Q: What does r2SCAN give for Ti4SiC3 (P63/mmc) (on the lattice of Ti4GaC3)?
A: The average nearest-neighbor distance is 2.204 Å and the ⟨d_NN⟩ (Si site, 12-fold coordination) is 2.921 Å.